Simulation summary

When LuBi2N3 in Immm is calculated with MACE-MPA-0 (machine-learned potential), the formation energy from the elements is -0.13 eV/atom.

We ran DFT-PBEsol on ZnAl2CGe in P3m1 (remark: doubtful: it includes the strain energy of another functional's geometry) and found that its formation energy from the elements is 0.32 eV/atom.

When CoFe in P2_1/m is calculated with PET-OMat-S (machine-learned potential), the formation energy from the elements is -0.01 eV/atom.

We ran AM05 on ZrSi5C4Ge2 in Pmm2 (remark: doubtful: it includes the strain energy of another functional's geometry) and found that its formation energy from the elements is 0.17 eV/atom.